Calculated properties

With r2SCAN+rVV10, we obtain for a 4-atom Ti cluster on monolayer WSe2 (lowest flat-lying form) a shortest intracluster Ti–Ti distance of 2.67 Å, a shortest distance to a surface Se atom of 2.38 Å, a cluster net charge from Bader analysis of 2.98 e, a net Hirshfeld spin moment of the cluster of 3.1 μ_B and a cluster/support interaction energy with the isolated cluster kept at its adsorbed geometry (positive for attraction) of 5.25 eV.